Simulation summary

Calculations on Na2TaBiO6 (R3) (at 4 GPa) with DFT (r2SCAN) yield a volume change of -2.674 %.
With hybrid DFT (HSE06), we obtain for rhombohedral MgZnSe$_{2}$ (#160) ((0001) biaxial strain, ε = -3.6%) a theoretical energy gap of 2.80 eV.